Simulation summary

Calculations on the ligand transfer F* + Sn(acac)2 → acac* + SnF(acac), which hands acac to a top Y atom (originally bonded to 8 F) on (010)-oriented YF₃ surface (1.66 nm² supercell) with RPBE//r²SCAN+rVV10 (remark: not checked against measurements) yield an energy of the most strongly bound state found relative to the separated reactants of 0.21 eV and a reaction energy from the most strongly bound state found to the separated products of 0.00 eV.
Calculations on initially bare bixbyite Y2O3(111), after adsorbing 9.3 HBr per nm² (1.94 nm² cell) with r²SCAN+rVV10 (remark: a rebuilt layer, which a real surface needn't reach) yield a mean Bader charge of lifted surface Y bonded to 3 Br from the added atoms, before modification of 2.21 e, a ⟨q_Bader⟩ after modification, lifted surface Y bonded to 3 added Br of 2.22 e, a mean d(Y–O) of intact back bonds before modification (lifted surface Y bearing 3 added Br) of 2.212 Å and an average length of the remaining back bonds to O on the modified surface, for lifted surface Y binding 3 added Br of 2.293 Å.
Calculations on the reaction Al(CH3CH(CH2)CH3)3* → Al(CH3CH(CH2)CH3)2* + CH3CH(CH2)CH3* on Al-terminated θ-CuAl2(001) precovered with 7.1 Cl per nm² (supercell area of 1.83 nm²) with rev-vdW-DF2 (remark: the surface itself rearranges; the layer rearranges into a higher form than its reference, and a lower one may exist) yield a breaking Al-C bond distance at the TS of 2.74 Å, a magnitude of the imaginary vibrational wavenumber at the saddle point, slab kept rigid of 72 1/cm and a change in forward activation energy on including zero-point energy of 0.05 eV.
Calculations on yttrium and molybdenum co-doped ZrO₂, antipolar orthorhombic phase (Pbca), at 6.25% and 3.12% of cation sites, respectively (no applied stress, one SQS realization with cell contents Zr₂₉Y₂MoO₆₄) with r²SCAN+rVV10 yield an effective CN of Y of 6.9, a mean bond length at Y sites of 2.270 Å, an effective CN of Zr of 6.8, a mean bond length at Zr sites of 2.148 Å, an effective CN of Mo of 6.4 and a mean bond length at Mo sites of 1.976 Å.
With PBE0-D3(BJ)/SMD//B3LYP-D4, we obtain for the GeH₂(SiH₃)-SiH₃ + HO₂⁻ reaction in aqueous solution (Ge–Si bond oxidation, SiGe cluster model) (1 M etchant, +4 explicit H2O, multi-step oxidation) (remark: this method missed its lab check; the change with temperature is unreliable; ωB97M-V's barriers for Ge and SiGe are far above those from measured etch rates) a lg(k/s⁻¹) per bond from Eyring theory at 80 °C and c(etchant) = 1 mol/L of 4.0.
Calculations on the reaction WF6 → WF5* + F* (dissociative adsorption) on bare GaN(10-10) (0.99 nm² cell) with ωB97M-V//r²SCAN+rVV10 (remark: r2SCAN+rVV10 missed its lab check on barriers; a higher saddle may lie on the way; the saddle covers only a later part of the step; the saddle covers only part of the step) yield a reverse reaction barrier of 0.06 eV.
Calculations on the dissociation of adsorbed CH₃CHCH₂ into adsorbed CH₂CHCH₂ and H on AlCl-precovered Al/Co-terminated CoAl(110) (6.6 AlCl/nm²) (supercell area of 0.91 nm²) with harmonic transition-state theory on optB88-vdW//rev-vdW-DF2 (remark: the same calculation in rev-vdW-DF2 missed its lab check on clean surfaces' barriers; an adsorbed state may be short-lived; the layer rearranges into a higher form than its reference, and a lower one may exist) yield a log10 of the site-normalized backward rate constant in s⁻¹ at unit coverages, 300 °C of 1.3.
With r²SCAN+rVV10 on r²SCAN geometries, we obtain for decohesion between adjacent (100) planes in CdTe (F-43m, cubic) (interlayer spacing 1.64 Å at the cut, Te termination on one face and Cd on the other) (remark: not checked against measurements; the clean faces are a reconstruction, which may need heat to form; may depend on the slab's thickness) a relaxed work of separation W_sep in the 1×1 surface cell (both surfaces combined) of 2.24 J/m2.
Calculations on P migration (outward) at ScSi(010) (Sc termination) (axes c < a < b, 1.7 P atoms/nm², from its most stable site 2.15 to 4.3 Å deep to that on the surface) with r²SCAN+rVV10 on rescaled rev-vdW-DF2 geometries (remark: not checked against measurements; run without spin, though it may be magnetic; the saddle leads to a state with a displaced host atom; not the effective barrier, as the route passes a lower minimum that would trap the atom) yield a transition-state energy relative to the initial state, excluding zero-point energy of 0.85 eV.
With transition-state theory on rev-vdW-DF2//r²SCAN+rVV10, we obtain for the etch step CH3Cl(g) → CH3 (on 1 Ru) + Cl (on 1 Ru) (CH3Cl breaking its C-Cl bond) on bare RuO2(110) (1.18 nm² cell) (remark: not checked against measurements; its electronic state is in doubt; r2SCAN+rVV10's magnetism here may be an artefact) a log10 of the rate of passing over the activation barrier in s⁻¹ per available site, gas reactant at 1 Torr, 250 °C of -0.4, a log10 of the rate of passing over the activation barrier in s⁻¹ per available site, gas reactant at 1 Torr, 600 °C of 0.3, a log10 of the rate coefficient in s⁻¹ for crossing the activation barrier from the adsorbed state, 25 °C of -6.1, a log10 of the rate coefficient in s⁻¹ for crossing the activation barrier from the adsorbed state, 250 °C of 1.7 and a log10 of the rate coefficient in s⁻¹ for crossing the activation barrier from the adsorbed state, 600 °C of 5.9.
Calculations on a bilayer of GaSe-type Ga2SeTe (Se-Ga-Ga-Te from the bottom) on ZrSe2 midway between AbC AccA and AbC BaaB stacking (bottom-up stacking notation, uppercase anions, strained into a commensurate 1×1 cell) with rev-vdW-DF2 (remark: not checked against measurements; rough, as the gap is nearly or fully closed) yield an electrostatic potential jump from the vacuum below to the vacuum above of 391.3 mV.
With DD-PBE0 on HSE06 geometries, we obtain for the Cl–F complex (Cl_{O}–Fᵢ) in monoclinic ZrO₂ (defect charge +1, S = 1/2, O position (3 × Zr, d_avg = 2.09 Å), ~C1 point symmetry) (remark: this charge is never the stable one) a net unpaired spin on all chlorine atoms combined of 0.25 electrons, a net unpaired spin on all fluorine atoms combined of 0.01 electrons, a net unpaired spin on all oxygen atoms combined of 0.76 electrons and a net unpaired spin on all zirconium atoms combined of -0.02 electrons.
With r²SCAN, we obtain for a Ga atom (bonded to 5 O; 2.43 Å from the defect) at interstitial H (charge -1; as a hydroxyl; nearest metals Ga at 2.4 Å, In at 2.5 Å, In at 2.6 Å, Ga at 2.9 Å and In at 3.1 Å) in amorphous In-Ga-Zn oxide (In:Ga:Zn = 3:1:1) (remark: not checked against measurements; a learned potential made the glass; it may ionize in a larger cell; metals trap two of the electrons, and in HSE06 such forms are almost never as stable as charge +1; includes a lasting rearrangement of the glass; without the cell's charged background, about 0.2 eV higher per unit of positive charge; with the core hole its sign may differ) a Ga 1s BE shift (initial state only) vs. mean Ga BE of the defect-free film of 0.48 eV and a defect-induced initial-state shift in the Ga 1s binding energy of the same atom of 0.38 eV.
Calculations on the O–H complex (O_{N}–Hᵢ) in 2H-AlN (spin magnetic moments of 0 and 1 μB in charge states +2 and +1, respectively, metastable in charge state +2) with HISS (remark: one charge is never the lowest (negative U); the pair isn't bound at some charges; the carrier changes its orbital on the way; one vibration describes it poorly; such barriers missed their lab check, and real ones can be far lower) yield an Eb,p (classical, CC diagram, q = +1 before capture) of 0.01 eV.
Calculations on an O atom (bonded to 2 In and 2 Zn; 2.68 Å from the defect) at an O vacancy holding two H (charge 0; as two H on metals; the missing O was bonded to 2 In and 2 Zn; nearest metals Zn at 1.9 Å, In at 2.2 Å, In at 2.5 Å, Zn at 2.7 Å and Zn at 3.6 Å) in amorphous In-Zn-O with In:Zn = 1:5 with LAK on r²SCAN geometries (remark: such values missed their lab check; a learned potential made the glass) yield a C_Q (e²qQ/h) of ¹⁷O of 3.16 MHz.
Calculations on cleavage of Si₂Cl₆* into SiCl₂SiCl₃* + Cl* on a TaSi₂(10-12) slab terminated by Si and pre-covered by 2.6 N(CH₃)₂ per nm² (supercell area of 1.53 nm²) with RPBE//rev-vdW-DF2 yield a transition-state energy relative to the gas-phase reactant of 1.66 eV and a transition-state destabilisation relative to the clean surface, both energies referenced to the gas (positive = less stable) of 0.51 eV.
With r²SCAN, we obtain for a Zn atom (bonded to 4 O; to 5 O without the defect; 3.49 Å from the defect) at an O vacancy (charge 0; the missing O was bonded to 1 In, 1 Ga and 1 Zn; nearest metals In at 1.3 Å, Ga at 1.7 Å, Zn at 3.2 Å, In at 3.4 Å and Zn at 3.5 Å) in amorphous In-Ga-Zn-O (In:Ga:Zn = 1:2:1) (remark: such values missed their lab check; a learned potential made the glass; includes a lasting rearrangement of the glass) a nuclear quadrupole coupling constant C_Q of ⁶⁷Zn of 13.2 MHz and an EFG asymmetry parameter η of 0.75.
Calculations on the gas-phase protolysis MnCp2 + HBr → MnCpBr + CpH with transition-state theory with Eckart tunneling on PW6B95-D3(BJ)//ωB97X-D3(BJ) (remark: the same calculation in ωB97M-V missed its lab check on rates; a ground state's spin is unsure) yield a log10 rate constant (cm3 molecule-1 s-1, 100 °C, high-P limit) of -14.7, a log10 rate constant (cm3 molecule-1 s-1, 200 °C, high-P limit) of -14.3, a log10 rate constant (cm3 molecule-1 s-1, 300 °C, high-P limit) of -14.1 and a log10 rate constant (cm3 molecule-1 s-1, 400 °C, high-P limit) of -13.9.
Calculations on S diffusion into the Al-terminated Al₃Ti(110) surface (1.4 S atoms/nm² coverage, out of the favoured surface site into the favoured site 2.15 to 5 Å below the surface) with rev-vdW-DF2 (remark: not checked against measurements; the saddle leads to a state with a displaced host atom) yield an overall classical barrier height (ZPE excluded) of 4.64 eV, a shift in activation energy due to zero-point vibrations of -0.01 eV and a pre-exponential factor at 300 °C of 3.3e+12 s⁻¹.
Calculations on the reaction B-O + HBr → B-Br + H-O of one molecule with one B-O bond in borophosphosilicate glass with three B and two P to 14 Si (modelled as Si28B6P4O75) (at one 1.35 Å bond picked as typical, with the attacked B bonded to 3 O, and the leaving O to 1 B and 1 Si at an angle of 142° to the bond) with r²SCAN on r²SCAN+rVV10 geometries (remark: the same calculation in r2SCAN+rVV10 missed its lab check on reaction energies; the glass is a bond-switching model) yield an energy change on reaction, starting from the free gas and the gas-free glass (negative when favoured) of 1.13 eV.
With ωB97M-V//ωB97X-D3(BJ), we obtain for the gas-phase dissociative ionization e⁻ + SbCl3(NMe3) → SbCl2(NMe3)⁺ + Cl + 2 e⁻ (remark: not checked against measurements) a thermodynamic threshold (T = 0 K) of 9.49 eV.
Calculations on non-crystalline W₄₅Si₃₀C₂₅ (quenched from the melt) with r²SCAN on PBEsol geometries (remark: some light atoms bonded to each other; not fully relaxed; a learned potential made the glass) yield a DOS at EF of 0.36 states/(eV atom).
With RPBE//rev-vdW-DF2, we obtain for CH₄* ⟶ CH₃* + H* on a 10.2 nm⁻² F-precovered, Si-terminated IrSi(011) surface (b < a < c) (supercell area of 1.57 nm²) (remark: the surface itself rearranges; the layer rearranges into a lower form than its reference; an adsorbed state may be short-lived; the layer has a lower arrangement that the search missed; the search may have missed a lower arrangement of the layer; may include a further rebuilding of the surface; the products may have a lower form, or attract; a reactant or product has no intact minimum) an Ea of the reverse step, with the products adsorbed apart as the reference of 0.25 eV.
With HSE06 on r²SCAN geometries, we obtain for an O atom (bonded to 2 Ga and 2 Zn; to 1 Ga and 2 Zn without the defect; 2.59 Å from the defect) at interstitial H (charge -1; as H on metal; nearest metals Zn at 1.6 Å, Zn at 1.8 Å, Ga at 3.1 Å, Ga at 3.2 Å and Zn at 3.3 Å) in amorphous Ga-Zn oxide (Ga:Zn = 1:1) (remark: such values missed their lab check; a learned potential made the glass; usually not the lowest form at this charge) a C_Q (e²qQ/h) of ¹⁷O of -2.98 MHz.
Calculations on an adatom of Al on free-standing monolayer 1T-SnS2 with HSE06 (remark: the same atoms are lower as another defect; a carrier spreads over the cell; such sites, shapes and spins missed their lab check) yield a N_↑ − N_↓ (q = 0) of 1 μ_B, a nearest-neighbor Al–S distance in charge state 0 of 2.25 Å and a net Bader charge of Al in the 0 charge state of 2.24 e.
Calculations on Ge at the W position in WC (P-6m2, hexagonal) (rich limits from the elemental reference phases or the onset of spontaneous vacancy formation, neglecting secondary compound phases) with r²SCAN (remark: not checked against measurements) yield a dissolution energy of Ge from bulk Ge (W-rich) of 5.70 eV and a dissolution energy of Ge from bulk Ge (C-rich) of 5.24 eV.
With r²SCAN+rVV10, we obtain for the band of the skeletal bend at CH bonded to two C and two Mo (the lower in wavenumber of 2 such; 2 modes per cell) at the reacting site before the step C5H5* + H* → CpH (earlier: CpH dissociates at a bond to H) on bare molybdenum (110) substrate (1.1 nm² surface cell) (remark: such values missed their lab check in r2SCAN+rVV10) a lowest harmonic frequency in the band of 562 1/cm and a maximum harmonic wavenumber among the band's modes of 569 1/cm.
With PBEsol, we obtain for the band of the Si-O stretch of O bonded to Si and Y (the higher in wavenumber of 2 such; one mode per cell) at the reacting site after the step Y-O-H* + HfCl4 → Y-O-HfCl3* + HCl (earlier: YCp3 binds at O-H and loses Cp as CpH, then H2O replaces the grafted group's Cp with OH, releasing CpH (twice)) on OH-terminated α-cristobalite SiO₂(101) with 4.9 single Si-OH groups per nm² (1.6 nm² surface cell) (remark: not checked against measurements; another conformer than in r2SCAN+rVV10; one OH had gained or lost an atom beforehand, which the equation doesn't show; the product may have lower forms) an IR intensity per cell with the field normal to the surface of 300 km/mol.
Calculations on Ta at the Ga position in CuAu-I ordered In₀.₅Ga₀.₅As (P-4m2, tetragonal) (ordered alloy, lowest-energy configuration for each charge state) with HSE06 (remark: not checked against measurements) yield an ε(+2/+1) − E_VBM at ΔV/V = -1.5% (hydrostatic) of 0.124 eV, an ε(+2/+1) − E_VBM at ΔV/V = +1.5% (hydrostatic) of 0.171 eV, a CTL (+2/+1) referenced to the valence band edge, -2% in-plane biaxial strain on (001) of 0.079 eV, a CTL (+2/+1) referenced to the valence band edge, +2% in-plane biaxial strain on (001) of 0.184 eV, a (+2/+1) charge transition level relative to the valence band maximum, -1% strain from uniaxial stress along [100] (tetragonal cell) of 0.093 eV and a (+2/+1) charge transition level relative to the valence band maximum, +1% strain from uniaxial stress along [100] (tetragonal cell) of 0.130 eV.
Calculations on CH₂CHCCH* on Al-terminated NiAl(100) with detailed balance with unit sticking on rev-vdW-DF2 (remark: this method missed its lab check on binding energies) yield a log10 k_des (s⁻¹) at 200 °C of -21.2, a log10 k_des (s⁻¹) at 300 °C of -14.1 and a log10 k_des (s⁻¹) at 400 °C of -9.2.
Calculations on an ordered monolayer of the carboxylic acid C8H8O2 (R-COOH → RCOO* + ½ H2, R = benzyl) on adsorbate-free Ir(111) surface (surface density 4.49 molecules per nm², 2 in each cell) with rev-vdW-DF2 (remark: not checked against measurements; a thicker slab probably binds a little more strongly) yield a reaction energy per molecule relative to the uncoated surface and gas-phase molecules (negative = favorable) of -1.12 eV and an area-normalised energy of reaction between the uncoated substrate and the vapour (negative when exothermic) of -5.0 eV/nm².
With r²SCAN, we obtain for an O atom (bonded to 1 Ga and 2 Zn; 2.68 Å from the defect) at interstitial H (charge -1; as H on metal; nearest metals Zn at 1.6 Å, Ga at 2.6 Å, Zn at 2.7 Å, Zn at 3.0 Å and Ga at 3.0 Å) in amorphous Ga-Zn-O with Ga:Zn = 1:5 (remark: not checked against measurements; a learned potential made the glass; usually not the lowest form at this charge; includes a lasting rearrangement of the glass; without the cell's charged background, about 0.2 eV higher per unit of positive charge; with the core hole its sign may differ) an O 1s BE shift (initial state only) vs. mean O BE of the defect-free film of -0.58 eV and a defect-induced initial-state shift in the O 1s binding energy of the same atom of -0.15 eV.